At the a learned potential, which relaxed it where DFT didn't level, LaNi3Pt2 in P6/mmm shows a volume V from ML-potential-only geometry optimization of 15.97 Å^3/atom, a formation energy (MLIP relaxation, no DFT) of -0.501 eV atom⁻¹ and a ΔE_hull from MLFF-only structural relaxation of 84 meV/atom.

According to a learned potential, which relaxed it where DFT didn't, LiLuVO4 in I212121 has a volume V from ML-potential-only geometry optimization of 10.11 Å^3/atom, a formation energy (MLIP relaxation, no DFT) of -2.987 eV atom⁻¹ and a ΔE_hull from MLFF-only structural relaxation of 102 meV/atom.